DFT results

According to LDA, MnNi3Ga2 in P-3m1 (spins up-up-down) (remark: doubtful) has an E − E(FM start) of 9.608 meV per Mn atom. At the HSE06 level, W₂MoS₄Se₂ in P-6m2, No. 187 shows a theoretical electronic band gap of 1.5 eV. According to PBEsol, W5Mo4Fe in P4/mmm has an average volume per atom of 15 Å³ per atom. According to r2SCAN, ordered Ta₀.₅Nb₀.₅Mo₆ in R-3, No. 148 (-0.75% biaxial strain in the (0001) plane) has an average DOS within approximately ±0.4 eV of the Fermi level of 0.520 states/eV per atom, an E_strained − E_unstrained of 2.181 meV atom⁻¹ and a ⟨σ∥⟩ (tension positive) of -3.036 GPa. At the LMBJ level, Ba₂MgN₆Si₆O₆ in R-3, No. 148 shows a theoretical electronic band gap of 6.2 eV. At the HSE06 level, vanadyl phosphate in P4₂/mbc, No. 135 (+1% uniaxial strain along [001]) shows a theoretical min. direct gap of 3.405 eV and a hole eff. mass (directional harmonic avg.) of 4.581 m_e. At the HISS level, NbZrW₂C₄ in P2/m, No. 10 (on the lattice of HfZrW2C4) shows a theoretical electronic band gap of 0.0 eV. At the vdW-DF3-opt1 level, Ga₄NP₃ in P3m1, No. 156 (at 12 GPa) shows an average volume per atom of 16 Å³ per atom. According to rVV10, C₂₃H₁₂F₃NO₆S₄ in P-1, No. 2 (at 2 GPa) has a maximum first-shell bond length around oxygen of 1.454 Å and a dilatation ΔV/V of -10.03 %. According to PET-OMAD-S (machine-learned potential), Sc₃In₂Al₂N₇ in R3m, No. 160 has an average volume per atom of 11 Å³ per atom. At the MACE-MPA-0 (machine-learned potential) level, CsNa₂As in R-3m, No. 166 shows a formation energy from the elements of -0.4 eV atom⁻¹. According to PBEsol+DMFT, Sc₄TiCd₅ in P4/mmm, No. 123 (+1% biaxial strain in the (110) plane, other dimensions held) has a theoretical electronic band gap of 0.0 eV. At the r2SCAN level, TaPd₆Al in P4/mmm, No. 123 (+2% uniaxial strain along [001], other dimensions held) shows a ⟨dNN⟩ of 2.765 Å, a shortest Ta–neighbor distance in the first coordination shell of 2.765 Å and a maximum first-shell bond length around tantalum of 2.772 Å. According to SOGGA11, CH₃Br in P2₁/c, No. 14 (on the lattice of CH3Cl) has an electron effective mass m* of 2.02 m_e. According to LDA, Ba2MnB2O6 in R-3m (remark: not the ground state) has a magnetic moment per atom of 0.5 Bohr magnetons per atom. At the optPBE-vdW level, MnFe₅Pt₂ in I4/mmm, No. 139 (on the lattice of MnFe5Co2) shows a magnetic moment per atom of 1.7 Bohr magnetons per atom.